Computed values

At the GGA-PBEsol level, Cs substituting for Ra in RaO [Fm-3m] (1 in 16) (remark: doubtful: the moment doesn't fit the electron count, so bands are partly filled on this k-mesh) shows a total magnetization of the cell of 0.768 Bohr magnetons and a largest single-site spin moment (m_max) of 0.071 Bohr magnetons.
According to GGA-PBEsol, vanadium at the zinc position in wurtzite-stannite CZGS [Pmn21, orthorhombic] (1/4 substitution) has a computed energy separation between the highest filled and lowest empty states of 0.000 eV.
According to HISS, the (11-20) surface of SnGe4Se4Te [R3m, rhombohedral] (d_slab = 4.0 Å) has a computed energy band gap of 1.7 eV.
At the vdW-DF-cx level, an I(Te) center (site 1 of 3) in TiPt2Se3Te3 [P3m1, trigonal] (1/12 substitution) (remark: doubtful: it includes the strain energy of another functional's geometry) shows an energy of substitution of -0.1 eV.
According to HSE, Sc6Ge2PS3 [C2/m, monoclinic] has a mean density of states in a window of roughly ±0.4 eV centred on EF of 0.181 states/eV per atom.
According to PET-MAD-S 1.6 (machine-learned potential), the (001) surface of Ti6AuGa5 [Immm] (5.9 Å film) has an E_surf of 1.8 J m⁻².
At the GGA-PBEsol level, a Ge(In) center in Sc2InN3 [P2/m, monoclinic] (1/4 substitution) shows an energy of substitution of 0.7 eV.
According to GGA-PBEsol, MgIrCoAl [F-43m, cubic] has an atomic volume of 13 Å^3/atom.
According to HSE, In substituting for Al (site 6 of 6) in PtNiCu2Al6 [P3m1] (1 in 24) has a mean density of states in a window of roughly ±0.4 eV centred on EF of 0.153 states/eV per atom.
According to GGA-PBEsol, a neutral V(Ni) center in RhCo5Ni2 [Pmmn, orthorhombic] (32-atom simulation cell) has a mean density of states in a window of roughly ±0.4 eV centred on EF of 1.013 states/eV per atom, a spin polarization around the Fermi energy of -42.27 %, a total magnetization of the cell of 41.91 Bohr magnetons and a largest single-site spin moment (m_max) of 1.811 Bohr magnetons.
At the r²SCAN+rVV10 level, the (001) surface of Hf6MnZn5 [Immm, orthorhombic] (d_slab = 13.7 Å) shows an E_surf of 2.1 J m⁻².
According to PET-MAD-S 1.6 (machine-learned potential), a neutral Cu-on-Nb antisite in Nb2MoCu [P4/mmm] (32-atom cell, from the pure elements) has an E_form of 1.1 eV.